KBaSb in P63/mmc by PET-OMAD-S (machine-learned potential) → lowest optical phonon at the zone centre (negative if imaginary) 62.16 cm⁻¹
VSnO2 in R-3m, (11-20) surface, 6.1 Å film by DFT (r2SCAN) (remark: doubtful: the cells may be in different spin or electronic states, so their differences needn't come from the stated change) → net moment 0.19 μB/atom
ordered Mg0.5Cd0.5S in R3m, neutral vacant sulfur site (next to 4 Mg), pure-element reservoirs, 32-atom supercell by DFT (PBEsol) → defect formation energy 4.28 eV
Pd5HgAs in P4/mmm, neutral B interstitial, 28-atom cell by optB88-vdW → density of states within about 0.4 eV of the Fermi level 0.287 states/eV per atom